Simulation summary

Q: What does WC+SOC give for Sc2SbSe (P4/mmm)?
A: The theoretical band gap is 0.00 eV.

Q: What does GFN1-xTB (tight binding) give for Zr3S2Se4 (R3) (+2% strain along [0001], no Poisson relaxation) (remark: doubtful: it relaxed to a cell whose proportions differ from the given one's by over 8%; without LO-TO splitting)?
A: The highest Γ-point phonon frequency is 256 1/cm.